Simulation summary

[MACE-MPA-0 (machine-learned potential)] VNb2TaC4 [R3m]: elastic stiffness c44 = 217.2 GPa, ν (Hill average) = 0.256, longitudinal wave speed cL in a polycrystal = 7.980 km/s, S-wave velocity of the polycrystalline material = 4.568 km/s, θD from elastic constants = 683.3 K